DFT results

Ni at the fcc Al Σ5 (210)[001] symmetric tilt GB, ground-state solute position, one solute per 0.89 nm² of boundary | DFT (r2SCAN) (remark: may depend on the cell's size) | minimum Ni-Al distance from the solute: 2.39 angstrom | Voronoi cell volume of the Ni solute: 12.4 Å^3